Computed values

r²SCAN predicts that tetragonal WCo2Ir4Ga (P4/mmm, no. 123) has a net spin moment of 0.00 μ_B/atom.